r²SCAN+rVV10 gives Cl/4H-SiC(11-20) at 3.7 Cl per nm², starting from the bare surface (1.07 nm² surface cell) a number of broken back bonds in the cell of 0.

LC-ωPBE-D3(BJ)/SMD//B3LYP-D4 gives the reaction Si(SiH3)(OH)2-SiH3 + HF (Si-Si cleavage, aqueous, Si cluster model) (6 additional explicit water molecules, 1 M etchant, associative pathway, not the lowest path found) (remark: this method missed its lab check) a Gibbs energy barrier at 25 °C (largest rise from the reactants or any minimum reached first) of 89.6 kJ/mol.

PBEsol on r²SCAN geometries gives Bi migration by the vacancy mechanism in TiN (Fm-3m) (on Ti's site, paired with a vacancy of Ti) (remark: not checked against measurements) a solute-vacancy binding energy (positive if they attract) of 0.50 eV.

RPBE on r²SCAN geometries gives Pd diffusion by exchange with a vacancy in hexagonal NbN (niobium(III) nitride) (P-6m2) (replacing nitrogen, with a nitrogen-site vacancy as its partner) (remark: the same calculation in r2SCAN missed its lab check; an upper bound) an activation energy of diffusion at a fixed vacancy concentration of 2.27 eV.